Task: estimate the r2SCAN+rVV10 result for monoclinic KCuRu₂O₆ (space group C2/m, No. 12).
Answer: maximum atomic magnetic moment μ_max 0.63 μ_B, net magnetization 0.00 T, absolute spin polarisation at the Fermi level 0.0 % and min(E_non-FM) − EFM -9 meV per magnetic atom

Q: What does GGA-PBE give for Ti2NbGa (space group F-43m)?
A: The maximum atomic magnetic moment μ_max is 0.87 μ_B, the net magnetization is 0.29 T, the absolute spin polarisation at the Fermi level is 18 % and the min(E_non-FM) − EFM is 30 meV per magnetic atom.